First-principles data

r2SCAN predicts that Sb in dilute solid solution in monoclinic zirconium molybdenum carbide Zr2Mo2C3 in C2/m has a solution enthalpy ΔH_sol of antimony of 4.30 eV, a ΔH_sol(Sb) at saturation of 4.40 eV and a Sb impurity relaxation volume Ω_rel of 4.6 Å^3. r2SCAN gives Sb in dilute solid solution in orthorhombic zirconium indium nitride Zr3InN in Cmcm a solution enthalpy ΔH_sol of antimony of -2.04 eV, a ΔH_sol(Sb) at saturation of -0.06 eV and a Sb impurity relaxation volume Ω_rel of -1.8 Å^3. r2SCAN gives a dilute Sb solute in Ti2Ge3Si in Pmma a solution enthalpy ΔH_sol of antimony of 1.04 eV, a ΔH_sol(Sb) at saturation of 1.04 eV, a Sb impurity relaxation volume Ω_rel of 12.2 Å^3 and a change in heat of solution ΔH_sol on going from the elemental reference to saturation of 0.00 eV. r2SCAN gives Sb in dilute solid solution in monoclinic iron monogermanide a solution enthalpy ΔH_sol of antimony of 0.61 eV, a ΔH_sol(Sb) at saturation of 0.61 eV and a Sb impurity relaxation volume Ω_rel of 8.4 Å^3. r2SCAN gives Sb in dilute solid solution in monoclinic niobium molybdenum carbide Nb2Mo2C3 in C2/m a solution enthalpy ΔH_sol of antimony of 4.33 eV, a ΔH_sol(Sb) at saturation of 4.33 eV and a Sb impurity relaxation volume Ω_rel of 5.5 Å^3. r2SCAN predicts that Sb in dilute solid solution in C49 titanium disilicide has a solution enthalpy ΔH_sol of antimony of 1.58 eV, a ΔH_sol(Sb) at saturation of 1.58 eV and a Sb impurity relaxation volume Ω_rel of 11.3 Å^3. r2SCAN predicts that Sb in dilute solid solution in tetragonal vanadium iron boride V2FeB2 in P4/mbm has a solution enthalpy ΔH_sol of antimony of 3.19 eV, a ΔH_sol(Sb) at saturation of 3.19 eV and a Sb impurity relaxation volume Ω_rel of 9.0 Å^3. r2SCAN predicts that Sb in dilute solid solution in tetragonal intermetallic FeCo8 in I4/mmm has a solution enthalpy ΔH_sol of antimony of 0.89 eV, a ΔH_sol(Sb) at saturation of 1.08 eV and a Sb impurity relaxation volume Ω_rel of 7.8 Å^3. r2SCAN predicts that Sb in dilute solid solution in monoclinic scandium zirconium nitride ScZr5N4 in C2/m has a solution enthalpy ΔH_sol of antimony of 2.00 eV, a ΔH_sol(Sb) at saturation of 3.77 eV and a Sb impurity relaxation volume Ω_rel of 3.9 Å^3. r2SCAN gives Sb in dilute solid solution in Cr3Si-type Nb3Si a solution enthalpy ΔH_sol of antimony of -1.68 eV, a ΔH_sol(Sb) at saturation of -0.23 eV and a Sb impurity relaxation volume Ω_rel of 8.1 Å^3.